{"compound": "trigonal CeH2P2O6", "space_group": "P-3m1", "system": "two-dimensional crystal, 3L", "method": "r2SCAN+D3(BJ)", "geometric thickness (center to center of the outermost atoms) [angstrom]": 16.81}
{"compound": "monoclinic Ta2ReS5Se", "space_group": "Cm", "system": "two-dimensional crystal, 1 ML", "method": "rVV10", "E_form [eV atom⁻¹]": -0.88}
{"compound": "tetragonal La5GaSe4", "space_group": "I4/m", "method": "r2SCAN+D4", "N(E) within ~0.2 eV of EF [states/eV per atom]": 0.432}
{"compound": "tetragonal NiAgCu5", "space_group": "I4mm", "system": "neutral Cu-on-Ag antisite, 35 atoms/cell", "method": "PBEsol", "N(E) within ~0.4 eV of EF [states/eV per atom]": 0.564}
{"compound": "Ti3Fe8Pt", "space_group": "P3m1", "system": "neutral Ti-on-Fe antisite (site 2 of 4), 36-atom cell", "method": "r2SCAN", "remark": "doubtful", "N(E) within ~0.4 eV of EF [states/eV per atom]": 0.769, "spin polarization P close to the Fermi level [%]": -33.00, "net spin magnetisation per cell [μB]": 43.44, "highest spin moment of any atom [μB]": 2.631}
{"compound": "tetragonal V5Se4", "space_group": "I4/m", "system": "Si replacing vanadium (12-fold site), site fraction 1/15", "method": "r2SCAN", "substitutional energy [eV]": 0.80}
{"compound": "hexagonal MnCuGa", "space_group": "P-6m2", "method": "PBEsol", "a-axis lattice constant [angstrom]": 4.074, "length of lattice vector c [angstrom]": 2.660, "ρ [g/cc]": 8.174, "mean NN distance [angstrom]": 2.455, "shortest interatomic distance d_min [angstrom]": 2.352}
{"compound": "ScNbPd6", "space_group": "P4/mmm", "system": "Au substituting for Pd (next to 4 Nb and 8 Pd), 1 in 24", "method": "PBEsol", "N(E) within ~0.4 eV of EF [states/eV per atom]": 0.563}
{"compound": "monoclinic Ca2LaYGa4Ge4", "space_group": "C2/m", "method": "MACE-MPA-0 (machine-learned potential)", "polycrystalline shear modulus in the Voigt-Reuss-Hill approximation [GPa]": 36.89, "VRH Young's modulus [GPa]": 90.92, "max. Γ phonon freq. (computed cell) [cm⁻¹]": 214.9, "isotropic Poisson ratio (VRH)": 0.232, "polycrystalline longitudinal sound velocity [km/s]": 4.472, "transverse wave speed cT in a polycrystalline solid [km/s]": 2.641}
{"compound": "cubic HInO2", "space_group": "P213", "system": "neutral missing H atom, 64 atoms/cell", "method": "r2SCAN+D4", "net spin magnetisation per cell [μB]": 1, "highest spin moment of any atom [μB]": 0.553}
{"compound": "tetragonal Ba5AuAg4", "space_group": "P4/mmm", "system": "neutral missing Ba atom (site 1 of 3), 40-atom supercell, referenced to the pure elements", "method": "PET-OMat-S (machine-learned potential)", "defect formation energy [eV]": 1.12}
{"compound": "suredaite (PbSnS3)", "system": "(010) surface plane, d_slab = 7.8 Å", "method": "HISS", "calculated band gap Eg [eV]": 3.40, "experiment": "bulk PbSnS3 (orthorhombic, Pnma): band gap 1.05 eV"}
{"compound": "Sb3AsSe6", "space_group": "P21/m", "system": "sheet, 1 layer", "method": "r2SCAN+D4", "calculated lowest direct band-gap energy E_dir [eV]": 0.871}
{"compound": "tetragonal La4YAu5", "space_group": "P4/mmm", "system": "(110) surface plane, d_slab = 5.2 Å", "method": "HSE06", "remark": "doubtful: it includes the strain energy of another functional's geometry", "surface energy σ [J m⁻²]": 0.81}
{"compound": "tetragonal Ca4LaSe5", "space_group": "I4/mmm", "system": "neutral missing Se atom (next to 2 Ca and 4 La), 30-atom supercell, referenced to the pure elements", "method": "vdW-DF3-opt2", "remark": "doubtful: it includes the strain energy of another functional's geometry", "defect formation energy [eV]": 4.95}
{"compound": "monoclinic LiCu2TaSe2S2", "space_group": "P2", "method": "evGW@r2SCAN", "calculated band gap Eg [eV]": 3.14}
{"compound": "orthorhombic MgLaNO", "space_group": "Pca21", "system": "(100) surface plane, d_slab = 8.5 Å", "method": "AM05", "remark": "doubtful: it includes the strain energy of another functional's geometry", "surface energy σ [J m⁻²]": 0.82}
{"compound": "tetragonal Hf2Co6B", "space_group": "P4/mmm", "system": "neutral missing B atom, 36-atom supercell, referenced to the pure elements", "method": "r2SCAN", "defect formation energy [eV]": 1.00}
{"compound": "cubic NbO", "space_group": "Pm-3m", "system": "(110) surface plane, d_slab = 6.9 Å", "method": "r2SCAN", "electron work function [eV]": 2.93}
{"compound": "phi-AgIn2", "space_group": "I4/mcm", "system": "Au substituting for Ag, 1 in 8", "method": "rMS-RPBEl", "remark": "doubtful: it includes the strain energy of another functional's geometry", "substitutional energy [eV]": -0.45}
{"compound": "rhombohedral HfZrSnSe6", "space_group": "R3", "system": "two-dimensional crystal, 1 ML", "method": "HSE06+D3", "calculated band gap Eg [eV]": 0.85}
{"compound": "tetragonal PdNi6", "space_group": "I4/mmm", "system": "Cd replacing Pd, site fraction 1/5", "method": "PBEsol", "substitutional energy [eV]": 0.07}
{"compound": "orthorhombic SrMgAu", "space_group": "Pnma", "system": "(001) surface plane, d_slab = 4.5 Å", "method": "LDA", "electron work function [eV]": 1.70}
{"compound": "tetragonal LaAg2Si2", "space_group": "I4/mmm", "system": "As replacing Si, site fraction 1/10", "method": "SOGGA", "N(E) within ~0.4 eV of EF [states/eV per atom]": 0.263}